Calculated properties

low-density amorphous structure of InGaZnO$_{4}$ at 5.53 grams per cubic centimetre, In atom (neighbours O at 2.06, 2.07, 2.10, 2.16 and 2.21 Å; nearest metal Ga at 2.99 Å; 2.66 Å from the defect) at an O vacancy (charge +1; the missing O was bonded to 2 In, 1 Ga and 1 Zn; nearest metals Zn at 1.7 Å, Ga at 1.9 Å, In at 2.3 Å, In at 2.7 Å and Zn at 3.8 Å) by DFT (r2SCAN) (remark: a learned potential made the glass; this form is never the stable one in HSE06) → net s spin on the atom (in its PAW sphere) -0.002 electrons, net p spin on the atom (in its PAW sphere) -0.002 electrons, net d spin on the atom (in its PAW sphere) 0.004 electrons
tetragonal (P42/nmc) ZrO$_{2}$ doped with 6.25 at.% Ti (cation basis), lattice-matched to the polar phase's (111) plane under -2% biaxial strain, own minimum-energy orientation, cation disorder from a single Zr$_{30}$Ti$_{2}$O$_{64}$ SQS by HSE06 on r²SCAN+rVV10 geometries (remark: not checked against measurements) → highest filled level relative to the polar Pca21 film's (aligned at the anions) -0.10 eV, lowest empty level relative to the polar Pca21 film's (aligned at the anions) 0.27 eV